First-principles data

Ru2Co3Ni3 in P4mm, No. 99 / SevenNet-0 (machine-learned potential) / bulk modulus K: 227 GPa
Ru3Ir in P-3m1, No. 164 / PBEsol / computed energy band gap: 0.00 eV
BaLu2V2O7 in Imm2, No. 44 / PBE+U / formation enthalpy: -3.22 eV/atom
CdZnSeTe in R3m, No. 160, biaxially strained by -0.8% in the (0001) plane / PBE / elastic strain energy: 1.149 meV per atom / mean in-plane stress (negative in compression): -0.716 GPa